First-principles data

Ga5AlP6 (space group Cm)
functional: SevenNet-l3i5 (machine-learned potential)
volume per atom: 21 A^3/atom

Cd₂HgSeTe₂ (11-20) surface (space group P3m1, no. 156), 9.0-Å-thick slab
functional: DFT-HSE06
CBM depth below vacuum: 4.0 eV